Computed values

compound & system & functional & dipole moment [D] \\
\hline
gaseous TiF4 & name: titanium tetrafluoride & ωB97M-V without VV10//ωB97X-D3(BJ) & 0.00 \\